DFT results

| Compound | Case | Functional | Remark | Result |
|---|---|---|---|---|
| amorphous SiO2 with 4.1 OH per nm² | reaction O-[C3H9Si]* + GaCl3 → O-GaCl2* + [C3H9Si]Cl at a full inhibitor layer of (dimethylamino)trimethylsilane (bound by SiMe3(NMe2) + H* → SiC3H9* + C2H7N; 2.8 per nm²), 1.45 nm² cell, gas at 10 Pa | transition-state theory on r2SCAN+rVV10 | not checked against measurements; one patch of a glass that a learned potential made; the slab has a lower form; with estimated vibrations | log10 of the site-normalized net reaction rate in s⁻¹ at 150 °C, with competing channels neglected -11.0; log10 of the site-normalized net reaction rate in s⁻¹ at 250 °C, with competing channels neglected -9.1; log10 of the site-normalized net reaction rate in s⁻¹ at 350 °C, with competing channels neglected -7.8 |
| Ge(100)-(2×1):H with one H per dimer atom | reaction Ge-H* + HfCl4 → Ge-HfCl3* + HCl, 1.28 nm² cell, gas at 10 Pa | transition-state theory on HSE06-D3(BJ)//r2SCAN+rVV10 | r2SCAN+rVV10 missed its lab check on sticking probabilities; with estimated vibrations | log10 of the site-normalized net reaction rate in s⁻¹ at 150 °C, with competing channels neglected -8.1; log10 of the site-normalized net reaction rate in s⁻¹ at 250 °C, with competing channels neglected -6.4; log10 of the site-normalized net reaction rate in s⁻¹ at 350 °C, with competing channels neglected -5.3; log10 of the site-normalized net reaction rate in s⁻¹ at 450 °C, with competing channels neglected -4.4 |
| wurtzite CoO(0001) with 5.7 bridging OH per nm² (a model of cobalt's native oxide) | reaction O-H* + MoO2Cl2 → O-MoO2Cl* + HCl at a full inhibitor layer of acetylacetone (enol) (bound by Hacac + OH* → C5H7O2* + H2O; 2.8 per nm²), 1.40 nm² cell, gas at 10 Pa | transition-state theory on optB88-vdW//r2SCAN+rVV10 | not checked against measurements; from a constrained structure, not a true saddle; the top may be a constrained point on the way into the layer; the true top may be higher; this method nearly closes the oxide's gap; with estimated vibrations | log10 of the site-normalized net reaction rate in s⁻¹ at 250 °C, with competing channels neglected -4.1; log10 of the site-normalized net reaction rate in s⁻¹ at 400 °C, with competing channels neglected -0.5; log10 of the site-normalized net reaction rate in s⁻¹ at 550 °C, with competing channels neglected 1.9 |
| clean TiN(100) surface | reaction 2 C8H17S* → C16H34S* + S* at a full inhibitor layer of 1-octanethiol (bound by OctSH → C8H17S* + ½ H2; 5.6 per nm²), 1.78 nm² cell | transition-state theory on optB88-vdW//r2SCAN+rVV10 | r2SCAN+rVV10 missed its lab check on layers' densities and losses; a higher saddle may lie on the way; other bonds change too; the product can fall back, so it assumes a further step that takes 1 s; the products may lie far above their lowest places; with estimated vibrations | log10 of the site-normalized net reaction rate in s⁻¹ at 150 °C, with competing channels neglected -8.4; log10 of the site-normalized net reaction rate in s⁻¹ at 250 °C, with competing channels neglected -6.7; log10 of the site-normalized net reaction rate in s⁻¹ at 350 °C, with competing channels neglected -5.6; log10 of the site-normalized net reaction rate in s⁻¹ at 450 °C, with competing channels neglected -4.9 |
| Cu(111) (clean surface) | reaction HfCp(NMe2)3 → Hf(C5H5)(NMe2)2* + NMe2* (HfCp(NMe2)3 = (cyclopentadienyl)tris(dimethylamido)hafnium) at a full inhibitor layer of butanoic acid (bound by nPrCOOH → C4H7O2* + ½ H2; 6.1 per nm²), 1.48 nm² cell, gas at 10 Pa | transition-state theory on rev-vdW-DF2//r2SCAN+rVV10 | not checked against measurements; a structure isn't fully relaxed; a surface atom is drawn up, over an unknown barrier; from a constrained structure, not a true saddle; its electronic state is in doubt; the final products' energy is unknown; with estimated vibrations | log10 of the site-normalized net reaction rate in s⁻¹ at 150 °C, with competing channels neglected -42.1; log10 of the site-normalized net reaction rate in s⁻¹ at 250 °C, with competing channels neglected -35.1; log10 of the site-normalized net reaction rate in s⁻¹ at 350 °C, with competing channels neglected -30.4 |
| (0001)-oriented wurtzite ZnO with a hydroxyl-terminated surface carrying 5.6 bridged OH groups/nm² | reaction O-H* + Ru(EtCp)2 → O-Ru(EtCp)* + EtCpH (Ru(EtCp)2 = bis(ethylcyclopentadienyl)ruthenium) at a full inhibitor layer of aniline (bound by aniline + OH* → C6H6N* + H2O; 4.9 per nm²), 1.44 nm² cell, gas at 10 Pa | transition-state theory on rev-vdW-DF2//r2SCAN+rVV10 | not checked against measurements; from a constrained structure, not a true saddle; the final products' energy is unknown; the polar slab has an unscreened field; with estimated vibrations | log10 of the site-normalized net reaction rate in s⁻¹ at 150 °C, with competing channels neglected -107.2; log10 of the site-normalized net reaction rate in s⁻¹ at 250 °C, with competing channels neglected -87.0; log10 of the site-normalized net reaction rate in s⁻¹ at 350 °C, with competing channels neglected -73.2 |
| Mo(110) (clean surface) | reaction [C4H9S]* + InMe3 → Me* + [C4H9S]InMe2* (InMe3 = trimethylindium) at a full inhibitor layer of butanethiol (bound by BuSH → C4H9S* + ½ H2; 5.9 per nm²), less one molecule per cell,, 1.54 nm² cell, gas at 10 Pa | transition-state theory on r2SCAN+rVV10 | not checked against measurements; from a constrained structure, not a true saddle; other bonds change too; the product can fall back, so it assumes a further step that takes 1 s; the separated products may be too high; the top may be a constrained point on the way into the layer; with estimated vibrations | log10 of the site-normalized net reaction rate in s⁻¹ at 150 °C, with competing channels neglected -7.1; log10 of the site-normalized net reaction rate in s⁻¹ at 250 °C, with competing channels neglected -7.3 |
| Co(0001) (clean surface) | reaction MoCl5 → MoCl5* (between the inhibitors) at a full inhibitor layer of ethanol (bound by EtOH → C2H5O* + ½ H2; 5.4 per nm²), 1.47 nm² cell, gas at 10 Pa | transition-state theory on rev-vdW-DF2//r2SCAN+rVV10 | not checked against measurements; from a constrained structure, not a true saddle; the adsorbed precursor is ionized, so this holds only at about one per cell; the inhibitors move aside, over an unknown barrier; the product can fall back, so it assumes a further step that takes 1 s; the top may be a constrained point on the way into the layer; with estimated vibrations | log10 of the site-normalized net reaction rate in s⁻¹ at 250 °C, with competing channels neglected -4.2; log10 of the site-normalized net reaction rate in s⁻¹ at 400 °C, with competing channels neglected -6.1; log10 of the site-normalized net reaction rate in s⁻¹ at 550 °C, with competing channels neglected -7.5 |
| W(110) (clean surface) | reaction Hf(NMe2)4 → Hf(NMe2)3* + NMe2* (Hf(NMe2)4 = tetrakis(dimethylamido)hafnium) at a full inhibitor layer of chlorotrimethylsilane (bound by SiMe3Cl → SiC3H9* + Cl*; 2.0 per nm²), 1.48 nm² cell, gas at 10 Pa | transition-state theory on optB88-vdW//r2SCAN+rVV10 | not checked against measurements; a product has no bond to the surface, and might desorb; from a constrained structure, not a true saddle; the inhibitors move aside, over an unknown barrier; the product can fall back, so it assumes a further step that takes 1 s; the top may be a constrained point on the way into the layer; with estimated vibrations | log10 of the site-normalized net reaction rate in s⁻¹ at 150 °C, with competing channels neglected -6.3 |
| bare Rh(111) | reaction Hf(NMe2)4 → C8H23HfN4* + H* (by C-H scission; Hf(NMe2)4 = tetrakis(dimethylamido)hafnium) at a full inhibitor layer of butanethiol (bound by BuSH → C4H9S* + ½ H2; 7.0 per nm²), 0.99 nm² cell, gas at 10 Pa | transition-state theory on optB88-vdW//r2SCAN+rVV10 | not checked against measurements; a surface atom is drawn up, over an unknown barrier; from a constrained structure, not a true saddle; its electronic state is in doubt; r2SCAN+rVV10's magnetism here may be an artefact; the final products' energy is unknown; with estimated vibrations | log10 of the site-normalized net reaction rate in s⁻¹ at 150 °C, with competing channels neglected -86.0; log10 of the site-normalized net reaction rate in s⁻¹ at 250 °C, with competing channels neglected -70.9; log10 of the site-normalized net reaction rate in s⁻¹ at 350 °C, with competing channels neglected -60.6 |
| Ru(0001) (clean surface) | reaction Ru(tmm)(CO)3 → Ru(tmm)(CO)2* + CO* (Ru(tmm)(CO)3 = tricarbonyl(trimethylenemethane)ruthenium) at a full inhibitor layer of octylphosphonic acid (bound by OctPO3H2 → PC8H18O3* + ½ H2; 5.7 per nm²), less one molecule per cell,, 1.57 nm² cell, gas at 10 Pa | transition-state theory on r2SCAN+rVV10 | not checked against measurements; from a constrained structure, not a true saddle; the final products' energy is unknown; the inhibitors move aside, over an unknown barrier; the reference layer relaxed to a lower form; with estimated vibrations | log10 of the site-normalized net reaction rate in s⁻¹ at 150 °C, with competing channels neglected -49.8; log10 of the site-normalized net reaction rate in s⁻¹ at 250 °C, with competing channels neglected -40.5; log10 of the site-normalized net reaction rate in s⁻¹ at 350 °C, with competing channels neglected -34.2 |
| hydroxylated monoclinic ZrO2(-111), with 4.5 bridging OH per nm² | reaction MoO2(acac)2 → MoO2(acac)* + acac* (MoO2(acac)2 = bis(acetylacetonato)dioxomolybdenum), 1.33 nm² cell, gas at 10 Pa | transition-state theory on rev-vdW-DF2//r2SCAN+rVV10 | this method missed its lab check on sticking probabilities; a lower path may exist; includes a rearrangement of the surface; other bonds change too; the saddle may be that of another motion; with estimated vibrations | log10 of the site-normalized net reaction rate in s⁻¹ at 150 °C, with competing channels neglected 4.0; log10 of the site-normalized net reaction rate in s⁻¹ at 250 °C, with competing channels neglected 4.0; log10 of the site-normalized net reaction rate in s⁻¹ at 350 °C, with competing channels neglected 2.9; log10 of the site-normalized net reaction rate in s⁻¹ at 450 °C, with competing channels neglected 0.1 |
| Ir(111) (clean surface) | reaction Hf(NMe2)4 → C8H23HfN4* + H* (by C-H scission; Hf(NMe2)4 = tetrakis(dimethylamido)hafnium) at a full inhibitor layer of aniline (bound by aniline → aniline*; 1.3 per nm²), 1.59 nm² cell, gas at 10 Pa | transition-state theory on optB88-vdW//r2SCAN+rVV10 | not checked against measurements; an unconfirmed saddle; assumes that the H is carried off; with estimated vibrations | log10 of the site-normalized net reaction rate in s⁻¹ at 150 °C, with competing channels neglected -1.0; log10 of the site-normalized net reaction rate in s⁻¹ at 250 °C, with competing channels neglected -2.1; log10 of the site-normalized net reaction rate in s⁻¹ at 350 °C, with competing channels neglected -2.9 |
| amorphous Si3N4 with 4.3 NH2 and 4.3 NH per nm² | reaction [C8H17O3P]H* + HfCl4 → [C8H17O3P]HfCl3* + HCl at a full inhibitor layer of octylphosphonic acid (bound by OctPO3H2 + NH2* → PC8H18O3* + NH3; 4.3 per nm²), less one molecule per cell,, 1.16 nm² cell, gas at 10 Pa | transition-state theory on optB88-vdW//r2SCAN+rVV10 | not checked against measurements; a chelated product may be lower; from a constrained structure, not a true saddle; its edge-sharing tetrahedra may be unusually reactive; one patch of a glass that a learned potential made; the reference layer relaxed to a lower form; the separated products may be too high; the slab has a lower form; the top may be a constrained point on the way into the layer; with estimated vibrations | log10 of the site-normalized net reaction rate in s⁻¹ at 150 °C, with competing channels neglected 1.2; log10 of the site-normalized net reaction rate in s⁻¹ at 250 °C, with competing channels neglected 0.8; log10 of the site-normalized net reaction rate in s⁻¹ at 350 °C, with competing channels neglected 0.6 |
| disordered RuO2/Ru(0001) with 3.8 OH nm⁻², a stand-in for ruthenium's native oxide | reaction Hf(NMe2)4 → C8H23HfN4* + H* (by C-H scission; Hf(NMe2)4 = tetrakis(dimethylamido)hafnium) at a full inhibitor layer of butanethiol (bound by BuSH + OH* → C4H9S* + H2O; 3.8 per nm²), 1.57 nm² cell, gas at 10 Pa | transition-state theory on optB88-vdW//r2SCAN+rVV10 | not checked against measurements; an unconfirmed saddle; its electronic state is in doubt; one patch of a glass that a learned potential made; the product can fall back, so it assumes a further step that takes 1 s; with estimated vibrations | log10 of the site-normalized net reaction rate in s⁻¹ at 150 °C, with competing channels neglected -18.6; log10 of the site-normalized net reaction rate in s⁻¹ at 250 °C, with competing channels neglected -18.5; log10 of the site-normalized net reaction rate in s⁻¹ at 350 °C, with competing channels neglected -18.5 |
| hydroxylated h-La2O3(0001) with 10.0 OH nm⁻² | reaction O-H* + HfCl4 → O-HfCl3* + HCl at a full inhibitor layer of aniline (bound by aniline + OH* → C6H6N* + H2O; 3.3 per nm²), less one molecule per cell,, 1.20 nm² cell, gas at 10 Pa | transition-state theory on r2SCAN+rVV10 | not checked against measurements; from a constrained structure, not a true saddle; the slab has a lower form; the surface has many forms, and lower ones may exist; the true top may be higher; with estimated vibrations | log10 of the site-normalized net reaction rate in s⁻¹ at 150 °C, with competing channels neglected 4.2; log10 of the site-normalized net reaction rate in s⁻¹ at 250 °C, with competing channels neglected 4.1; log10 of the site-normalized net reaction rate in s⁻¹ at 350 °C, with competing channels neglected 4.1 |
| amorphous HfO2 with 6.7 OH per nm² after the reaction O-H* + CoCp2 → O-Co(C5H5)* + CpH | reaction Co(C5H5)* + H2 → CoH(C5H5)* + H* (with that H on an atom that held the fragment), 1.19 nm² cell, gas at 10 Pa | transition-state theory on HSE06-D3(BJ)//r2SCAN+rVV10 | not checked against measurements; one patch of a glass that a learned potential made; the precursor's own reaction is doubtful; the product can fall back, so it assumes a further step that takes 1 s; the reference surface relaxed to a lower form; with estimated vibrations | log10 of the site-normalized net reaction rate in s⁻¹ at 150 °C, with competing channels neglected -15.9; log10 of the site-normalized net reaction rate in s⁻¹ at 250 °C, with competing channels neglected -15.1; log10 of the site-normalized net reaction rate in s⁻¹ at 350 °C, with competing channels neglected -14.5; log10 of the site-normalized net reaction rate in s⁻¹ at 450 °C, with competing channels neglected -14.2 |
| amorphous TiO2 with 4.1 OH per nm², carrying the product of O-H* + Ru(chd)(CO)3 → O-Ru(CO)3(chd·H)* | reaction Ru(CO)3(chd·H)* + H2 → RuH(CO)3* + chd·H2, 1.46 nm² cell, gas at 10 Pa | transition-state theory on rev-vdW-DF2//r2SCAN+rVV10 | not checked against measurements; one patch of a glass that a learned potential made | log10 of the site-normalized net reaction rate in s⁻¹ at 150 °C, with competing channels neglected -9.8; log10 of the site-normalized net reaction rate in s⁻¹ at 250 °C, with competing channels neglected -7.3; log10 of the site-normalized net reaction rate in s⁻¹ at 350 °C, with competing channels neglected -5.6; log10 of the site-normalized net reaction rate in s⁻¹ at 450 °C, with competing channels neglected -4.3 |
| bare NiSi(010), in the setting Pnma, whose b is the shortest axis | reaction Ru(tmm)(CO)3 → Ru(tmm)(CO)2* + CO* (Ru(tmm)(CO)3 = tricarbonyl(trimethylenemethane)ruthenium) at a full inhibitor layer of butanethiol (bound by BuSH → C4H9S* + H*; 4.4 per nm²), less one molecule per cell,, 1.13 nm² cell, gas at 10 Pa | transition-state theory on rev-vdW-DF2//r2SCAN+rVV10 | not checked against measurements; the product can fall back, so it assumes a further step that takes 1 s; the reference layer relaxed to a lower form; the slab has a lower form; with estimated vibrations | log10 of the site-normalized net reaction rate in s⁻¹ at 150 °C, with competing channels neglected -28.8; log10 of the site-normalized net reaction rate in s⁻¹ at 250 °C, with competing channels neglected -23.9; log10 of the site-normalized net reaction rate in s⁻¹ at 350 °C, with competing channels neglected -21.5 |
| hydrogen-passivated Si0.5Ge0.5(100)-(2×1) surface with a single H on every dimer atom | reaction Si-H* + SiCl4 → Si-Cl* + SiHCl3, 1.22 nm² cell, gas at 10 Pa | transition-state theory on ωB97M-V//r2SCAN+rVV10 | r2SCAN+rVV10 missed its lab check on sticking probabilities; one random arrangement of the alloy; with estimated vibrations | log10 of the site-normalized net reaction rate in s⁻¹ at 150 °C, with competing channels neglected -16.3; log10 of the site-normalized net reaction rate in s⁻¹ at 250 °C, with competing channels neglected -13.1; log10 of the site-normalized net reaction rate in s⁻¹ at 350 °C, with competing channels neglected -10.9; log10 of the site-normalized net reaction rate in s⁻¹ at 450 °C, with competing channels neglected -9.3 |
| OH-terminated amorphous Al2O3 (7.2 OH nm⁻²) | reaction O-[C4H11Si]* + MoO2Cl2 → O-MoOCl2(O[C4H11Si])* at a full inhibitor layer of butylsilane (bound by SiH3(nBu) + H* → SiC4H11* + H2; 2.7 per nm²), less one molecule per cell,, 1.11 nm² cell, gas at 10 Pa | transition-state theory on HSE06-D3(BJ)//r2SCAN+rVV10 | not checked against measurements; an unconfirmed saddle; one patch of a glass that a learned potential made; the product can fall back, so it assumes a further step that takes 1 s; the slab has a lower form; the top may be a constrained point on the way into the layer; with estimated vibrations | log10 of the site-normalized net reaction rate in s⁻¹ at 250 °C, with competing channels neglected -2.7; log10 of the site-normalized net reaction rate in s⁻¹ at 400 °C, with competing channels neglected -5.3; log10 of the site-normalized net reaction rate in s⁻¹ at 550 °C, with competing channels neglected -7.0 |
| amorphous Si2N2O (1.7 NH2/nm², 3.4 OH/nm², 3.4 NH/nm²) | reaction O-H* + Hf(OtBu)4 → O-Hf(OtBu)3* + tBuOH (Hf(OtBu)4 = tetrakis(tert-butoxo)hafnium), 1.18 nm² cell, gas at 10 Pa | transition-state theory on rev-vdW-DF2//r2SCAN+rVV10 | this method missed its lab check on sticking probabilities; a lower, reacted state exists; crowded by its periodic images; its edge-sharing tetrahedra may be unusually reactive; one patch of a glass that a learned potential made; the slab has a lower form | log10 of the site-normalized net reaction rate in s⁻¹ at 150 °C, with competing channels neglected 2.4; log10 of the site-normalized net reaction rate in s⁻¹ at 250 °C, with competing channels neglected 0.8; log10 of the site-normalized net reaction rate in s⁻¹ at 350 °C, with competing channels neglected -0.3; log10 of the site-normalized net reaction rate in s⁻¹ at 450 °C, with competing channels neglected -1.1 |
| Cu2O(100) with 5.6 bridging OH per 100 Å² (model for the native oxide on copper) | reaction O-[C4H12NSi]* + HfCl4 → O-HfCl3* + [C4H12NSi]Cl at a full inhibitor layer of bis(dimethylamino)dimethylsilane (bound by SiMe2(NMe2)2 + H* → SiC4H12N* + C2H7N; 1.4 per nm²), less one molecule per cell,, 1.43 nm² cell, gas at 10 Pa | transition-state theory on optB88-vdW//r2SCAN+rVV10 | not checked against measurements; with estimated vibrations | log10 of the site-normalized net reaction rate in s⁻¹ at 150 °C, with competing channels neglected -11.4; log10 of the site-normalized net reaction rate in s⁻¹ at 250 °C, with competing channels neglected -6.8; log10 of the site-normalized net reaction rate in s⁻¹ at 350 °C, with competing channels neglected -3.8 |